Relaxed structures from a DFT study of P at the coincidence interface of Ir(111) with TiN(001)

They can include metastable forms and reference structures, such as a clean host or a free molecule. Learned potentials proposed many of the starting structures, and made any amorphous part.

A periodic cell (Ir95N44PTi44), relaxed in r2SCAN with the first 38 atoms held:
184
Lattice="-2.7187 9.4178 0 -10.8748 0 0 0.2571 1.3973 22.3014" pbc="T T T"
N -5.937 3.401 18.472
N -7.629 5.966 18.516
N -6.96 10.257 18.512
N -11.836 6.86 18.606
N -2.69 9.404 18.612
N -8.371 1.734 18.723
N -9.361 8.602 18.7
Ti -6.284 1.342 18.767
Ti -10.405 1.964 18.813
N -1.811 2.458 18.809
Ti -3.92 2.897 18.772
Ti -7.946 3.894 18.773
N -10.057 4.355 18.791
Ti -1.383 4.905 18.84
N -3.48 5.051 18.765
Ti -5.589 5.459 18.767
Ti -9.641 6.406 18.839
Ti -3.129 7.415 18.84
N -5.197 7.61 18.753
Ti -7.311 8.134 18.844
Ti -11.398 8.884 18.81
Ti -4.929 9.83 18.854
Ir -3.888 4.589 20.838
Ir -7.953 2.192 20.867
Ir -2.466 2.212 20.887
Ir -9.377 4.56 20.905
Ir -5.247 6.966 20.889
Ir -9.305 9.245 20.907
Ir -5.199 2.216 21.119
Ir -6.604 4.586 21.119
Ir -7.972 6.931 21.127
Ir -6.56 9.273 21.144
Ir -10.712 6.916 21.18
Ir -2.5 6.92 21.243
Ir -12.048 9.262 21.243
Ir -3.856 9.263 21.194
Ir -10.679 2.202 21.27
Ir -1.155 4.558 21.277
Ir -9.618 9.417 0.929
Ir -8.265 2.356 0.951
Ir -5.508 2.384 0.98
Ir -2.808 2.362 1.044
Ir -9.614 4.714 1.036
Ir -6.862 4.73 0.988
Ir -4.174 4.732 1.021
Ir -8.248 7.075 1.014
Ir -5.514 7.1 1.04
Ir -6.868 9.468 1.002
Ir -10.936 2.377 1.125
Ir -1.425 4.714 1.148
Ir -10.953 7.096 1.085
Ir -2.786 7.066 1.131
Ir -4.16 9.431 1.09
Ir -12.305 9.452 1.108
Ir -6.883 1.583 3.208
Ir -4.188 1.586 3.235
Ir -8.225 3.94 3.215
Ir -5.535 3.936 3.216
Ir -6.887 6.3 3.211
Ir -8.248 8.657 3.203
Ir -9.57 1.597 3.299
Ir -1.444 1.584 3.264
Ir -2.819 3.931 3.257
Ir -10.916 3.952 3.316
Ir -12.291 6.297 3.296
Ir -9.581 6.308 3.262
Ir -4.188 6.288 3.255
Ir -10.938 8.664 3.274
Ir -5.542 8.653 3.25
Ir -2.788 8.652 3.278
Ir -2.806 0.802 5.436
Ir -1.443 3.167 5.44
Ir -5.548 5.51 5.449
Ir -2.803 5.506 5.432
Ir -4.16 7.862 5.432
Ir -10.943 0.814 5.47
Ir -8.231 0.808 5.539
Ir -5.553 0.817 5.477
Ir -9.565 3.163 5.521
Ir -6.881 3.154 5.46
Ir -4.174 3.151 5.451
Ir -10.934 5.522 5.522
Ir -8.246 5.506 5.492
Ir -12.302 7.872 5.479
Ir -9.596 7.875 5.506
Ir -6.914 7.875 5.457
Ir -2.778 2.363 7.62
Ir -4.168 4.727 7.611
Ir -1.452 4.733 7.635
Ir -5.539 7.095 7.606
Ir -2.8 7.068 7.618
Ir -4.165 9.415 7.625
Ir -6.897 9.472 7.631
Ir -10.956 2.397 7.651
Ir -5.538 2.381 7.717
Ir -6.884 4.717 7.67
Ir -8.262 7.074 7.736
Ir -9.576 4.751 7.807
Ir -10.954 7.086 7.752
Ir -12.306 9.416 7.757
Ir -9.597 9.423 7.777
Ir -8.219 2.378 7.867
P -9.647 1.662 9.609
Ir -4.052 1.591 9.847
Ir -2.774 3.948 9.824
Ir -5.481 3.967 9.842
Ir -4.185 6.284 9.828
Ir -5.578 8.629 9.82
Ir -1.31 1.563 9.857
Ir -11.038 3.998 9.873
Ir -12.392 6.296 9.866
Ir -6.865 6.284 9.868
Ir -8.234 8.647 9.915
Ir -2.952 8.565 9.853
Ir -9.634 6.334 10.238
Ir -6.651 1.606 10.287
Ir -8.356 3.748 10.293
Ir -11.227 9.02 10.271
Ti -1.739 2.664 12.127
Ti -3.432 5.125 12.111
Ti -5.133 7.558 12.122
N -6.312 1.279 12.348
Ti -8.468 1.717 12.321
Ti -5.829 3.366 12.293
Ti -10.19 4.252 12.316
Ti -7.629 5.991 12.285
Ti -11.923 6.859 12.292
Ti -9.377 8.519 12.277
Ti -2.815 9.502 12.323
Ti -6.795 10.073 12.262
N -8.052 3.849 12.385
N -9.759 6.407 12.363
N -11.477 8.967 12.367
N -10.512 2.143 12.523
N -7.23 8.042 12.519
N -4.806 9.802 12.545
N -3.812 3.015 12.555
N -1.382 4.705 12.597
N -5.509 5.523 12.563
N -3.087 7.222 12.579
Ti -6.289 1.265 14.419
N -8.399 1.705 14.441
N -5.922 3.402 14.438
N -7.653 5.959 14.447
N -9.381 8.546 14.438
N -6.903 10.242 14.435
Ti -10.55 2.133 14.542
Ti -3.753 2.941 14.475
Ti -8.056 3.854 14.46
N -10.138 4.279 14.518
Ti -1.359 4.74 14.542
Ti -5.52 5.513 14.482
Ti -9.762 6.408 14.475
N -11.861 6.839 14.475
Ti -3.094 7.298 14.508
Ti -7.269 8.1 14.477
Ti -11.491 8.972 14.481
N -2.716 9.406 14.473
Ti -4.809 9.821 14.512
N -1.727 2.547 14.57
N -3.445 5.112 14.595
N -5.169 7.672 14.553
Ti -5.917 3.378 16.542
N -6.305 1.271 16.562
Ti -8.394 1.693 16.574
N -3.818 2.975 16.633
N -8.037 3.833 16.578
N -5.536 5.547 16.635
Ti -7.665 6.026 16.576
N -9.744 6.425 16.61
Ti -11.823 6.878 16.613
N -7.278 8.109 16.636
Ti -9.374 8.58 16.568
N -11.467 8.988 16.61
Ti -2.724 9.414 16.615
Ti -6.909 10.197 16.579
N -10.503 2.142 16.695
Ti -1.723 2.559 16.745
Ti -10.137 4.252 16.678
N -1.347 4.681 16.722
Ti -3.443 5.129 16.69
N -3.091 7.253 16.685
Ti -5.186 7.662 16.664
N -4.821 9.81 16.674

A periodic cell (Ir95N44PTi44), relaxed in r2SCAN with the first 38 atoms held:
184
Lattice="-2.7187 9.4178 0 -10.8748 0 0 0.2571 1.3973 22.3014" pbc="T T T"
N -5.937 3.401 18.472
N -7.629 5.966 18.516
N -6.96 10.257 18.512
N -11.836 6.86 18.606
N -2.69 9.404 18.612
N -8.371 1.734 18.723
N -9.361 8.602 18.7
Ti -6.284 1.342 18.767
Ti -10.405 1.964 18.813
N -1.811 2.458 18.809
Ti -3.92 2.897 18.772
Ti -7.946 3.894 18.773
N -10.057 4.355 18.791
Ti -1.383 4.905 18.84
N -3.48 5.051 18.765
Ti -5.589 5.459 18.767
Ti -9.641 6.406 18.839
Ti -3.129 7.415 18.84
N -5.197 7.61 18.753
Ti -7.311 8.134 18.844
Ti -11.398 8.884 18.81
Ti -4.929 9.83 18.854
Ir -3.888 4.589 20.838
Ir -7.953 2.192 20.867
Ir -2.466 2.212 20.887
Ir -9.377 4.56 20.905
Ir -5.247 6.966 20.889
Ir -9.305 9.245 20.907
Ir -5.199 2.216 21.119
Ir -6.604 4.586 21.119
Ir -7.972 6.931 21.127
Ir -6.56 9.273 21.144
Ir -10.712 6.916 21.18
Ir -2.5 6.92 21.243
Ir -12.048 9.262 21.243
Ir -3.856 9.263 21.194
Ir -10.679 2.202 21.27
Ir -1.155 4.558 21.277
Ir -9.623 9.412 0.932
Ir -8.272 2.357 0.952
Ir -5.511 2.382 0.98
Ir -2.815 2.359 1.045
Ir -9.62 4.71 1.036
Ir -6.868 4.725 0.992
Ir -4.18 4.728 1.008
Ir -8.254 7.071 1.012
Ir -5.519 7.094 1.039
Ir -6.874 9.462 1.007
Ir -10.944 2.369 1.137
Ir -1.432 4.709 1.142
Ir -10.958 7.09 1.086
Ir -2.791 7.059 1.133
Ir -12.31 9.446 1.109
Ir -4.165 9.426 1.094
Ir -6.889 1.578 3.199
Ir -4.197 1.582 3.238
Ir -8.232 3.934 3.214
Ir -5.539 3.932 3.211
Ir -6.893 6.294 3.214
Ir -8.255 8.651 3.207
Ir -9.575 1.588 3.305
Ir -1.45 1.577 3.263
Ir -10.926 3.942 3.316
Ir -2.827 3.929 3.263
Ir -12.299 6.288 3.297
Ir -9.59 6.297 3.258
Ir -4.19 6.282 3.259
Ir -10.944 8.649 3.276
Ir -5.548 8.643 3.252
Ir -2.79 8.642 3.283
Ir -2.81 0.8 5.419
Ir -2.804 5.503 5.443
Ir -6.917 7.867 5.449
Ir -4.173 7.853 5.438
Ir -8.242 0.793 5.507
Ir -5.558 0.801 5.469
Ir -0.085 0.8 5.481
Ir -6.899 3.138 5.477
Ir -4.189 3.146 5.451
Ir -9.582 3.155 5.528
Ir -1.44 3.158 5.453
Ir -10.94 5.518 5.524
Ir -8.249 5.49 5.469
Ir -5.56 5.5 5.454
Ir -12.302 7.87 5.511
Ir -9.598 7.852 5.514
Ir -2.795 2.368 7.605
Ir -4.173 4.727 7.612
Ir -5.558 7.082 7.62
Ir -2.823 7.074 7.637
Ir -4.198 9.412 7.623
Ir -6.91 9.474 7.631
Ir -10.958 2.375 7.66
Ir -5.544 2.37 7.701
Ir -6.908 4.69 7.69
Ir -1.447 4.731 7.652
Ir -12.329 9.43 7.737
Ir -8.234 2.358 7.778
Ir -9.583 4.723 7.787
Ir -10.976 7.101 7.792
Ir -8.292 7.054 7.767
Ir -9.613 9.447 7.794
P -8.131 8.562 9.591
Ir -1.423 1.589 9.826
Ir -4.08 1.666 9.849
Ir -2.787 3.939 9.841
Ir -4.195 6.284 9.829
Ir -5.644 8.639 9.837
Ir -9.633 1.551 9.906
Ir -11.012 3.92 9.88
Ir -5.492 3.941 9.866
Ir -6.827 6.231 9.868
Ir -1.528 6.251 9.858
Ir -2.957 8.631 9.868
Ir -6.659 1.197 10.24
Ir -8.232 3.881 10.216
Ir -9.557 6.413 10.278
Ir -11.21 8.598 10.286
Ti -1.736 2.68 12.132
Ti -3.438 5.126 12.112
Ti -5.124 7.583 12.137
N -6.302 1.276 12.345
Ti -8.442 1.733 12.259
Ti -5.851 3.339 12.277
N -8.031 3.837 12.349
Ti -10.181 4.235 12.274
Ti -7.624 5.978 12.314
Ti -11.932 6.848 12.314
Ti -9.352 8.544 12.286
Ti -2.795 9.568 12.275
Ti -6.783 10.154 12.302
N -9.745 6.396 12.378
N -11.486 8.962 12.365
N -7.287 8.105 12.485
N -4.792 9.846 12.549
N -10.551 2.2 12.561
N -3.801 3.005 12.567
N -1.374 4.709 12.603
N -5.505 5.543 12.559
N -3.078 7.214 12.575
Ti -6.302 1.257 14.441
N -8.403 1.704 14.447
N -5.919 3.402 14.432
N -7.641 5.964 14.442
N -9.389 8.547 14.421
N -6.897 10.251 14.439
Ti -10.516 2.127 14.546
Ti -3.757 2.955 14.484
Ti -8.054 3.854 14.46
N -10.127 4.286 14.522
Ti -1.351 4.732 14.545
Ti -5.52 5.499 14.473
Ti -9.758 6.41 14.463
N -11.857 6.838 14.479
Ti -3.097 7.305 14.504
N -5.171 7.684 14.53
Ti -7.231 8.09 14.465
Ti -11.503 8.967 14.456
N -2.708 9.415 14.47
Ti -4.795 9.846 14.511
N -1.727 2.556 14.594
N -3.444 5.109 14.596
Ti -5.928 3.374 16.54
N -6.306 1.27 16.569
Ti -8.387 1.694 16.579
N -3.816 2.978 16.639
N -8.034 3.832 16.579
N -5.535 5.551 16.633
Ti -7.662 6.028 16.57
N -9.741 6.426 16.603
Ti -11.826 6.876 16.613
N -7.284 8.114 16.625
Ti -9.366 8.586 16.563
N -11.467 8.989 16.603
Ti -2.729 9.41 16.624
Ti -6.913 10.195 16.573
N -10.505 2.146 16.702
Ti -1.719 2.566 16.748
Ti -10.129 4.253 16.684
N -1.344 4.684 16.724
Ti -3.446 5.132 16.691
N -3.091 7.256 16.68
Ti -5.182 7.661 16.661
N -4.817 9.81 16.673

A periodic cell (Ir95N44PTi44), relaxed in r2SCAN with the first 38 atoms held:
184
Lattice="-2.7187 9.4178 0 -10.8748 0 0 0.2571 1.3973 22.3014" pbc="T T T"
N -5.937 3.401 18.472
N -7.629 5.966 18.516
N -6.96 10.257 18.512
N -11.836 6.86 18.606
N -2.69 9.404 18.612
N -8.371 1.734 18.723
N -9.361 8.602 18.7
Ti -6.284 1.342 18.767
Ti -10.405 1.964 18.813
N -1.811 2.458 18.809
Ti -3.92 2.897 18.772
Ti -7.946 3.894 18.773
N -10.057 4.355 18.791
Ti -1.383 4.905 18.84
N -3.48 5.051 18.765
Ti -5.589 5.459 18.767
Ti -9.641 6.406 18.839
Ti -3.129 7.415 18.84
N -5.197 7.61 18.753
Ti -7.311 8.134 18.844
Ti -11.398 8.884 18.81
Ti -4.929 9.83 18.854
Ir -3.888 4.589 20.838
Ir -7.953 2.192 20.867
Ir -2.466 2.212 20.887
Ir -9.377 4.56 20.905
Ir -5.247 6.966 20.889
Ir -9.305 9.245 20.907
Ir -5.199 2.216 21.119
Ir -6.604 4.586 21.119
Ir -7.972 6.931 21.127
Ir -6.56 9.273 21.144
Ir -10.712 6.916 21.18
Ir -2.5 6.92 21.243
Ir -12.048 9.262 21.243
Ir -3.856 9.263 21.194
Ir -10.679 2.202 21.27
Ir -1.155 4.558 21.277
Ir -9.617 9.413 0.941
Ir -8.266 2.348 0.954
Ir -5.509 2.379 0.982
Ir -2.813 2.354 1.042
Ir -9.616 4.705 1.04
Ir -6.869 4.72 0.998
Ir -4.177 4.724 1.013
Ir -8.251 7.065 1.016
Ir -5.516 7.09 1.043
Ir -6.869 9.459 1.008
Ir -10.94 2.367 1.132
Ir -1.426 4.703 1.144
Ir -10.953 7.087 1.093
Ir -2.789 7.053 1.138
Ir -12.304 9.438 1.121
Ir -4.159 9.421 1.101
Ir -6.882 1.575 3.212
Ir -4.185 1.574 3.238
Ir -8.23 3.928 3.229
Ir -5.535 3.928 3.221
Ir -6.892 6.287 3.223
Ir -8.245 8.642 3.208
Ir -9.569 1.585 3.304
Ir -1.444 1.572 3.273
Ir -10.926 3.933 3.319
Ir -2.822 3.919 3.264
Ir -12.287 6.281 3.301
Ir -9.581 6.288 3.274
Ir -4.186 6.272 3.264
Ir -10.93 8.643 3.294
Ir -5.545 8.638 3.259
Ir -2.784 8.64 3.281
Ir -2.812 0.784 5.442
Ir -2.794 5.493 5.445
Ir -4.15 7.843 5.428
Ir -8.224 0.786 5.541
Ir -5.549 0.785 5.476
Ir -0.065 0.793 5.48
Ir -9.573 3.148 5.534
Ir -6.893 3.13 5.474
Ir -4.185 3.138 5.455
Ir -1.437 3.147 5.462
Ir -10.929 5.509 5.54
Ir -8.241 5.491 5.526
Ir -5.548 5.494 5.454
Ir -12.295 7.858 5.507
Ir -9.592 7.85 5.522
Ir -6.905 7.852 5.465
Ir -2.805 2.348 7.625
Ir -4.165 4.711 7.62
Ir -5.534 7.085 7.63
Ir -2.801 7.056 7.63
Ir -6.9 9.432 7.643
Ir -4.168 9.403 7.612
Ir -10.959 2.36 7.663
Ir -5.537 2.359 7.68
Ir -6.904 4.702 7.745
Ir -1.449 4.708 7.659
Ir -12.317 9.417 7.712
Ir -8.216 2.356 7.824
Ir -9.582 4.715 7.821
Ir -8.246 7.038 7.827
Ir -10.942 7.075 7.82
Ir -9.593 9.405 7.799
P -6.625 6.19 9.652
Ir -4.142 1.557 9.85
Ir -1.44 1.552 9.848
Ir -2.794 3.916 9.848
Ir -4.157 6.266 9.825
Ir -5.557 8.651 9.846
Ir -9.663 1.518 9.904
Ir -11.034 3.868 9.88
Ir -5.469 3.912 9.855
Ir -1.535 6.25 9.884
Ir -2.887 8.617 9.851
Ir -8.234 8.638 9.959
Ir -6.834 1.529 10.19
Ir -9.713 6.255 10.237
Ir -11.052 8.63 10.192
Ir -8.281 3.844 10.275
Ti -1.737 2.675 12.144
Ti -3.433 5.127 12.115
Ti -5.082 7.624 12.215
Ti -2.77 9.567 12.248
Ti -6.806 10.105 12.241
N -6.338 1.302 12.323
Ti -8.48 1.736 12.282
Ti -5.859 3.34 12.289
Ti -10.198 4.268 12.282
Ti -7.62 6.011 12.307
Ti -11.933 6.875 12.316
Ti -9.391 8.566 12.293
N -11.477 8.964 12.34
N -8.052 3.861 12.367
N -9.75 6.401 12.358
N -7.239 8.05 12.437
N -5.548 5.575 12.508
N -4.794 9.841 12.544
N -10.558 2.211 12.575
N -3.816 3.016 12.558
N -1.378 4.714 12.601
N -3.066 7.236 12.571
Ti -6.312 1.277 14.44
N -5.922 3.41 14.425
Ti -8.062 3.865 14.437
N -7.652 5.976 14.415
Ti -9.76 6.414 14.447
Ti -7.268 8.118 14.449
N -9.384 8.555 14.43
N -6.906 10.251 14.427
N -8.409 1.713 14.452
Ti -10.528 2.132 14.545
Ti -3.768 2.938 14.47
N -10.135 4.295 14.525
Ti -1.364 4.742 14.544
Ti -5.507 5.512 14.456
N -11.856 6.846 14.479
Ti -3.086 7.316 14.51
N -5.167 7.689 14.513
Ti -11.498 8.976 14.484
N -2.708 9.423 14.47
Ti -4.797 9.844 14.497
N -1.734 2.558 14.587
N -3.452 5.121 14.577
Ti -5.928 3.391 16.535
N -6.307 1.275 16.568
Ti -8.391 1.697 16.579
N -3.819 2.982 16.634
N -8.036 3.839 16.572
N -5.542 5.554 16.618
Ti -7.654 6.031 16.559
N -9.743 6.427 16.601
Ti -11.828 6.881 16.611
Ti -5.19 7.667 16.641
N -7.278 8.114 16.615
Ti -9.369 8.586 16.557
N -11.467 8.992 16.612
Ti -2.728 9.41 16.624
Ti -6.914 10.199 16.573
N -10.507 2.151 16.702
Ti -1.725 2.564 16.746
Ti -10.132 4.26 16.686
N -1.346 4.685 16.721
Ti -3.45 5.133 16.686
N -3.091 7.259 16.679
N -4.821 9.814 16.669

A periodic cell (Ir95N44PTi44), relaxed in r2SCAN with the first 38 atoms held:
184
Lattice="-2.7187 9.4178 0 -10.8748 0 0 0.2571 1.3973 22.3014" pbc="T T T"
N -5.937 3.401 18.472
N -7.629 5.966 18.516
N -6.96 10.257 18.512
N -11.836 6.86 18.606
N -2.69 9.404 18.612
N -8.371 1.734 18.723
N -9.361 8.602 18.7
Ti -6.284 1.342 18.767
Ti -10.405 1.964 18.813
N -1.811 2.458 18.809
Ti -3.92 2.897 18.772
Ti -7.946 3.894 18.773
N -10.057 4.355 18.791
Ti -1.383 4.905 18.84
N -3.48 5.051 18.765
Ti -5.589 5.459 18.767
Ti -9.641 6.406 18.839
Ti -3.129 7.415 18.84
N -5.197 7.61 18.753
Ti -7.311 8.134 18.844
Ti -11.398 8.884 18.81
Ti -4.929 9.83 18.854
Ir -3.888 4.589 20.838
Ir -7.953 2.192 20.867
Ir -2.466 2.212 20.887
Ir -9.377 4.56 20.905
Ir -5.247 6.966 20.889
Ir -9.305 9.245 20.907
Ir -5.199 2.216 21.119
Ir -6.604 4.586 21.119
Ir -7.972 6.931 21.127
Ir -6.56 9.273 21.144
Ir -10.712 6.916 21.18
Ir -2.5 6.92 21.243
Ir -12.048 9.262 21.243
Ir -3.856 9.263 21.194
Ir -10.679 2.202 21.27
Ir -1.155 4.558 21.277
Ir -9.618 9.405 0.937
Ir -8.266 2.342 0.954
Ir -5.514 2.376 0.99
Ir -2.814 2.35 1.038
Ir -9.617 4.699 1.033
Ir -6.868 4.719 0.996
Ir -4.179 4.72 1.008
Ir -8.251 7.062 1.014
Ir -5.518 7.088 1.042
Ir -6.873 9.455 1.011
Ir -10.943 2.366 1.129
Ir -1.428 4.702 1.141
Ir -10.955 7.082 1.089
Ir -2.79 7.053 1.132
Ir -12.311 9.439 1.111
Ir -4.162 9.42 1.093
Ir -6.887 1.568 3.212
Ir -4.187 1.568 3.236
Ir -8.23 3.92 3.217
Ir -5.536 3.925 3.221
Ir -6.89 6.282 3.217
Ir -8.247 8.636 3.206
Ir -9.581 1.578 3.303
Ir -1.448 1.565 3.268
Ir -10.928 3.932 3.311
Ir -2.821 3.914 3.26
Ir -12.296 6.278 3.299
Ir -9.587 6.284 3.265
Ir -4.183 6.272 3.258
Ir -10.942 8.642 3.274
Ir -5.542 8.631 3.257
Ir -2.79 8.631 3.284
Ir -2.812 0.778 5.439
Ir -4.177 3.12 5.442
Ir -5.544 5.482 5.444
Ir -2.796 5.485 5.446
Ir -4.164 7.836 5.443
Ir -8.228 0.784 5.522
Ir -5.553 0.786 5.464
Ir -0.072 0.786 5.477
Ir -9.57 3.147 5.519
Ir -6.893 3.128 5.482
Ir -1.435 3.138 5.461
Ir -10.938 5.501 5.527
Ir -8.243 5.484 5.492
Ir -9.599 7.846 5.506
Ir -6.905 7.848 5.463
Ir -12.301 7.855 5.506
Ir -2.788 2.339 7.631
Ir -10.938 2.364 7.646
Ir -4.166 4.693 7.601
Ir -2.812 7.057 7.646
Ir -4.151 9.409 7.645
Ir -5.525 2.354 7.683
Ir -6.882 4.696 7.682
Ir -1.441 4.706 7.653
Ir -8.249 7.04 7.699
Ir -5.521 7.082 7.664
Ir -12.314 9.415 7.715
Ir -9.603 9.414 7.742
Ir -6.88 9.428 7.652
Ir -8.206 2.351 7.821
Ir -9.56 4.721 7.819
Ir -10.949 7.077 7.81
P -5.901 8.577 9.692
Ir -1.406 1.61 9.821
Ir -5.484 3.915 9.846
Ir -4.127 6.191 9.807
Ir -9.657 1.525 9.903
Ir -4.11 1.524 9.863
Ir -11.014 3.874 9.877
Ir -2.796 3.897 9.857
Ir -1.523 6.243 9.872
Ir -6.851 6.27 9.857
Ir -8.323 8.593 9.887
Ir -2.937 8.592 9.883
Ir -6.828 1.515 10.187
Ir -8.259 3.873 10.247
Ir -11.122 8.603 10.215
Ir -9.658 6.24 10.253
Ti -5.084 7.581 11.92
Ti -1.746 2.684 12.135
Ti -3.436 5.131 12.148
N -6.341 1.295 12.323
Ti -8.477 1.742 12.27
Ti -5.86 3.339 12.275
Ti -10.193 4.271 12.29
Ti -7.602 6.036 12.302
Ti -11.919 6.871 12.297
Ti -9.393 8.576 12.283
N -11.482 8.97 12.342
Ti -2.813 9.54 12.264
Ti -6.815 10.117 12.348
N -8.043 3.862 12.368
N -9.739 6.415 12.376
N -5.506 5.577 12.548
N -7.203 8.099 12.487
N -4.825 9.798 12.49
N -10.563 2.207 12.564
N -3.824 3.022 12.564
N -1.371 4.716 12.6
N -3.091 7.236 12.565
Ti -6.324 1.275 14.443
N -5.929 3.416 14.43
Ti -8.057 3.875 14.448
N -7.645 5.979 14.44
N -9.385 8.558 14.434
N -6.907 10.263 14.437
N -8.412 1.714 14.45
Ti -10.532 2.128 14.533
Ti -3.76 2.953 14.476
N -10.134 4.296 14.524
Ti -1.356 4.753 14.544
Ti -5.518 5.534 14.462
Ti -9.757 6.426 14.465
N -11.864 6.85 14.472
Ti -3.105 7.314 14.493
Ti -7.257 8.095 14.47
Ti -11.507 8.968 14.475
N -2.717 9.419 14.463
Ti -4.798 9.826 14.495
N -1.736 2.553 14.579
N -3.446 5.123 14.584
N -5.168 7.689 14.578
Ti -5.925 3.383 16.537
N -6.311 1.277 16.57
Ti -8.393 1.701 16.579
N -3.82 2.984 16.635
N -8.037 3.838 16.576
N -5.538 5.554 16.632
Ti -7.663 6.032 16.573
N -9.744 6.428 16.605
Ti -11.824 6.879 16.612
N -7.279 8.116 16.631
Ti -9.373 8.595 16.56
N -11.469 8.993 16.608
Ti -2.731 9.411 16.62
Ti -6.914 10.199 16.564
N -10.508 2.15 16.697
Ti -1.724 2.565 16.742
Ti -10.135 4.256 16.684
N -1.346 4.685 16.72
Ti -3.448 5.138 16.688
N -3.093 7.259 16.681
Ti -5.185 7.671 16.663
N -4.82 9.812 16.664

A periodic cell (Ir95N44PTi44), relaxed in r2SCAN with the first 38 atoms held:
184
Lattice="-2.7187 9.4178 0 -10.8748 0 0 0.2571 1.3973 22.3014" pbc="T T T"
N -5.937 3.401 18.472
N -7.629 5.966 18.516
N -6.96 10.257 18.512
N -11.836 6.86 18.606
N -2.69 9.404 18.612
N -8.371 1.734 18.723
N -9.361 8.602 18.7
Ti -6.284 1.342 18.767
Ti -10.405 1.964 18.813
N -1.811 2.458 18.809
Ti -3.92 2.897 18.772
Ti -7.946 3.894 18.773
N -10.057 4.355 18.791
Ti -1.383 4.905 18.84
N -3.48 5.051 18.765
Ti -5.589 5.459 18.767
Ti -9.641 6.406 18.839
Ti -3.129 7.415 18.84
N -5.197 7.61 18.753
Ti -7.311 8.134 18.844
Ti -11.398 8.884 18.81
Ti -4.929 9.83 18.854
Ir -3.888 4.589 20.838
Ir -7.953 2.192 20.867
Ir -2.466 2.212 20.887
Ir -9.377 4.56 20.905
Ir -5.247 6.966 20.889
Ir -9.305 9.245 20.907
Ir -5.199 2.216 21.119
Ir -6.604 4.586 21.119
Ir -7.972 6.931 21.127
Ir -6.56 9.273 21.144
Ir -10.712 6.916 21.18
Ir -2.5 6.92 21.243
Ir -12.048 9.262 21.243
Ir -3.856 9.263 21.194
Ir -10.679 2.202 21.27
Ir -1.155 4.558 21.277
Ir -8.272 2.349 0.948
Ir -9.623 9.41 0.934
Ir -5.516 2.38 0.985
Ir -2.818 2.358 1.041
Ir -9.621 4.708 1.042
Ir -6.874 4.722 0.999
Ir -4.184 4.727 1.01
Ir -8.254 7.071 1.02
Ir -5.52 7.093 1.044
Ir -6.875 9.461 1.007
Ir -10.945 2.371 1.13
Ir -1.435 4.705 1.145
Ir -10.959 7.086 1.1
Ir -2.793 7.058 1.138
Ir -12.313 9.443 1.112
Ir -4.165 9.426 1.093
Ir -6.891 1.58 3.21
Ir -4.192 1.583 3.24
Ir -8.236 3.927 3.227
Ir -5.545 3.929 3.222
Ir -6.893 6.287 3.221
Ir -8.255 8.652 3.211
Ir -9.578 1.588 3.3
Ir -1.453 1.576 3.27
Ir -10.931 3.938 3.316
Ir -2.829 3.922 3.268
Ir -12.295 6.29 3.297
Ir -9.588 6.292 3.272
Ir -4.192 6.277 3.265
Ir -5.55 8.642 3.255
Ir -2.795 8.643 3.285
Ir -10.945 8.655 3.283
Ir -2.823 0.795 5.439
Ir -2.791 5.504 5.437
Ir -4.17 7.851 5.438
Ir -8.23 0.799 5.53
Ir -5.557 0.8 5.462
Ir -0.077 0.804 5.477
Ir -6.899 3.146 5.504
Ir -4.19 3.149 5.458
Ir -9.581 3.156 5.535
Ir -1.446 3.154 5.465
Ir -10.945 5.512 5.54
Ir -8.257 5.499 5.492
Ir -5.551 5.497 5.452
Ir -12.305 7.867 5.507
Ir -9.61 7.859 5.517
Ir -6.918 7.855 5.464
Ir -2.819 2.355 7.637
Ir -4.167 4.726 7.63
Ir -5.546 7.083 7.622
Ir -2.817 7.067 7.63
Ir -6.912 9.448 7.618
Ir -4.179 9.414 7.621
Ir -10.971 2.369 7.668
Ir -6.909 4.7 7.746
Ir -1.457 4.719 7.656
Ir -8.26 7.057 7.707
Ir -12.325 9.427 7.712
Ir -8.235 2.359 7.822
Ir -5.554 2.381 7.759
Ir -9.586 4.727 7.825
Ir -10.958 7.086 7.81
Ir -9.612 9.428 7.781
P -5.424 4.065 9.602
Ir -4.134 1.523 9.839
Ir -4.198 6.309 9.841
Ir -5.578 8.626 9.834
Ir -9.672 1.514 9.916
Ir -1.452 1.571 9.852
Ir -11.043 3.89 9.892
Ir -2.79 3.911 9.864
Ir -6.879 6.299 9.88
Ir -1.556 6.259 9.874
Ir -8.233 8.615 9.909
Ir -2.892 8.626 9.858
Ir -6.848 1.489 10.188
Ir -9.661 6.256 10.245
Ir -11.07 8.616 10.199
Ir -8.32 3.865 10.257
Ti -5.124 7.572 12.13
Ti -1.731 2.675 12.157
Ti -3.381 5.161 12.183
N -6.34 1.303 12.304
Ti -8.472 1.742 12.271
Ti -10.193 4.26 12.306
Ti -7.629 5.986 12.303
Ti -11.89 6.874 12.304
Ti -9.365 8.556 12.265
N -11.467 8.959 12.338
Ti -2.785 9.543 12.26
Ti -6.797 10.083 12.257
Ti -5.851 3.374 12.359
N -8.033 3.853 12.362
N -9.735 6.41 12.379
N -3.823 3.028 12.51
N -5.505 5.485 12.505
N -7.224 8.06 12.522
N -4.796 9.819 12.544
N -10.552 2.203 12.57
N -1.354 4.716 12.603
N -3.068 7.246 12.575
Ti -6.303 1.269 14.414
N -5.914 3.4 14.407
N -7.642 5.969 14.443
N -9.379 8.556 14.437
N -6.904 10.254 14.426
N -8.405 1.708 14.452
Ti -10.53 2.124 14.542
Ti -3.763 2.939 14.46
Ti -8.058 3.848 14.452
N -10.128 4.29 14.527
Ti -5.51 5.542 14.468
Ti -9.753 6.416 14.475
N -11.85 6.848 14.476
Ti -3.079 7.31 14.501
N -5.162 7.674 14.536
Ti -7.267 8.111 14.47
Ti -11.489 8.974 14.481
N -2.706 9.417 14.471
Ti -4.797 9.83 14.499
N -1.731 2.553 14.573
Ti -1.353 4.745 14.553
N -3.437 5.123 14.563
Ti -5.919 3.396 16.517
N -6.307 1.271 16.562
Ti -8.385 1.694 16.582
N -3.816 2.981 16.623
N -8.034 3.837 16.578
N -5.536 5.546 16.621
Ti -7.656 6.023 16.572
N -9.741 6.428 16.61
Ti -11.824 6.88 16.612
N -7.275 8.113 16.631
Ti -9.369 8.584 16.568
N -11.465 8.992 16.612
Ti -2.727 9.409 16.624
Ti -6.912 10.206 16.575
N -10.505 2.146 16.699
Ti -1.727 2.561 16.739
Ti -10.129 4.257 16.681
N -1.344 4.683 16.722
Ti -3.447 5.128 16.68
N -3.09 7.258 16.681
Ti -5.184 7.665 16.657
N -4.82 9.812 16.67
